| crystal | symmetry | functional | result |
|---|---|---|---|
| AsBaNbO₆ | P312 | r2SCAN+SOC | spin-orbit-induced spin splitting in the valence band 7 meV; valence-band spin-splitting strength αv 0.13 eV Å; spin splitting ΔCB 0.00 meV |
| Mg₉Si₅ | R3̄c | r2SCAN+SOC | spin-orbit-induced spin splitting in the valence band 0.00 meV; valence-band spin-splitting strength αv 0.00 eV Å; spin splitting ΔCB 0.00 meV; spin-splitting coefficient α for conduction electrons 0.00 eV Å |
| C20H18OS | P21 | r2SCAN+SOC | spin-orbit-induced spin splitting in the valence band 0.00 meV; spin splitting ΔCB 0.00 meV |
| AgCs₃S₂ | R3̄c | r2SCAN+SOC | spin-orbit-induced spin splitting in the valence band 0.00 meV; valence-band spin-splitting strength αv 0.00 eV Å; spin splitting ΔCB 0.00 meV; spin-splitting coefficient α for conduction electrons 0.00 eV Å |
| Bi₂CdO₂Se₂ | P4₂/nmc | r2SCAN+SOC | spin-orbit-induced spin splitting in the valence band 0.00 meV; valence-band spin-splitting strength αv 0.00 eV Å; spin splitting ΔCB 0.00 meV; spin-splitting coefficient α for conduction electrons 0.00 eV Å |
| Hg₂O₇PV | Cm | r2SCAN+SOC | spin-orbit-induced spin splitting in the valence band 4 meV; valence-band spin-splitting strength αv 0.16 eV Å; spin splitting ΔCB 0.00 meV |
| TiFe3Si2 | P-3m1 | r2SCAN+SOC | spin-orbit-induced spin splitting in the valence band 0.00 meV; valence-band spin-splitting strength αv 0.00 eV Å; spin splitting ΔCB 0.00 meV; spin-splitting coefficient α for conduction electrons 0.00 eV Å |
| O₉Rb₂Si₃Th | P6₃/m | r2SCAN+SOC | spin-orbit-induced spin splitting in the valence band 0.00 meV; valence-band spin-splitting strength αv 0.00 eV Å; spin splitting ΔCB 0.00 meV; spin-splitting coefficient α for conduction electrons 0.00 eV Å |